DFT results

Formula & Symmetry & Case & Theory & Enthalpy of solution of S substituting for Si [eV] & Solution energy of S on the Si site at saturation [eV] & Relaxation volume of S on the Si site [Å³] & Eb(S_Si–vacancy) [eV] \\
\hline
C54 TiSi2 & Fddd & dilute S solute & r²SCAN & -0.30 & 1.41 & -0.7 & 0.75 \\